La-Rh-Pt compound LaRhPt (space group Imma, No. 74) by r²SCAN -> density of states at the Fermi energy including spin-orbit interaction 0.61 per eV per atom, binding energy per atom relative to free atoms (SOC included) 5.72 eV per atom
lanthanum bismuth oxide LaBi2O6 (space group P-31m, No. 162) by r²SCAN -> density of states at the Fermi energy including spin-orbit interaction 0.41 per eV per atom
Sr-Pt-In compound Sr3Pt8In (space group R3m, No. 160) by r²SCAN -> density of states at the Fermi energy including spin-orbit interaction 0.39 per eV per atom
calcium hafnium ruthenium boride CaHfRu6B4 (space group Pmmm, No. 47) by r²SCAN -> density of states at the Fermi energy including spin-orbit interaction 0.58 per eV per atom, binding energy per atom relative to free atoms (SOC included) 6.20 eV per atom
copper gold germanide Cu4Au5Ge (space group P4/mmm, No. 123) by r²SCAN -> density of states at the Fermi energy including spin-orbit interaction 0.31 per eV per atom
Ca2Pd4Sb3As (space group P-4m2, No. 115) by r²SCAN -> density of states at the Fermi energy including spin-orbit interaction 0.40 per eV per atom
Pd-Pt-Zn compound Pd4Pt5Zn2 (space group C2/m, No. 12) by r²SCAN -> density of states at the Fermi energy including spin-orbit interaction 1.02 per eV per atom
cesium rhenium chloride CsReCl6 (space group R-3, No. 148) by r2SCAN+rVV10 -> density of states at the Fermi energy including spin-orbit interaction 0.35 per eV per atom
copper gold indium telluride CuAuIn2Te4 (space group I-42m, No. 121) by r2SCAN+rVV10 -> density of states at the Fermi energy including spin-orbit interaction 0.00 per eV per atom
Sc-Ag-Au compound Sc3Ag2Au (space group P4/mmm, No. 123) by r²SCAN -> density of states at the Fermi energy including spin-orbit interaction 0.67 per eV per atom
iridium boride IrB3 (space group P6_3/mmc, No. 194) by r²SCAN -> density of states at the Fermi energy including spin-orbit interaction 0.41 per eV per atom, binding energy per atom relative to free atoms (SOC included) 6.26 eV per atom
chromium titanium telluride CrTiTe4 (space group P2/m, No. 10) by r2SCAN+rVV10 -> density of states at the Fermi energy including spin-orbit interaction 0.33 per eV per atom
lanthanum nickel antimonide La3Ni6Sb5 (space group Pmmn, No. 59) by r²SCAN -> density of states at the Fermi energy including spin-orbit interaction 0.64 per eV per atom
LaRuIrB2 (space group I-4m2) by r²SCAN -> density of states at the Fermi energy including spin-orbit interaction 0.21 per eV per atom, binding energy per atom relative to free atoms (SOC included) 6.43 eV per atom
Cs2KSnSb2 (space group Ibam) by r2SCAN+rVV10 -> density of states at the Fermi energy including spin-orbit interaction 0.34 per eV per atom
Y8PTe4S3 (space group R-3m, No. 166) by r2SCAN+rVV10 -> density of states at the Fermi energy including spin-orbit interaction 0.26 per eV per atom
rubidium gold oxide Rb5AuO (space group C2/c, No. 15) by r²SCAN -> density of states at the Fermi energy including spin-orbit interaction 0.39 per eV per atom
NiMnTe (space group F-43m) by r²SCAN -> density of states at the Fermi energy including spin-orbit interaction 0.02 per eV per atom
strontium gold scandium selenide SrAuScSe3 (space group C2/m, No. 12) by r²SCAN -> density of states at the Fermi energy including spin-orbit interaction 0.002 per eV per atom
tantalum manganese boride Ta3MnB7 (space group Cmcm, No. 63) by r²SCAN -> density of states at the Fermi energy including spin-orbit interaction 0.28 per eV per atom, binding energy per atom relative to free atoms (SOC included) 6.92 eV per atom
Pd-Au-Bi compound Pd2Au3Bi2 (space group P-1, No. 2) by r²SCAN -> density of states at the Fermi energy including spin-orbit interaction 0.42 per eV per atom
Ba-Rh-Au compound Ba16Rh3Au5 (space group Cm, No. 8) by r²SCAN -> density of states at the Fermi energy including spin-orbit interaction 0.64 per eV per atom
Ru3Sn2S2 (space group R-3m) by r²SCAN -> density of states at the Fermi energy including spin-orbit interaction 0.37 per eV per atom
Ta-V-W compound TaVW14 (space group Cmmm, No. 65) by r²SCAN -> density of states at the Fermi energy including spin-orbit interaction 0.33 per eV per atom, binding energy per atom relative to free atoms (SOC included) 7.46 eV per atom